Ni adatom on a freestanding 1T-phase PtS₂ monolayer by HSE (remark: the same atoms are lower as another defect; such sites, shapes and spins missed their lab check) → height of the Ni atom above the sheet's outer atomic plane (charge +1) 1.28 Å, Bader charge of the Ni atom (charge +1) 0.65 e, distance from the Ni atom to its nearest neighbour, S (charge 0) 2.18 Å, height of the Ni atom above the sheet's outer atomic plane (charge 0) 1.00 Å, Bader charge of the Ni atom (charge 0) 0.58 e, net spin moment (charge -1) 1 μB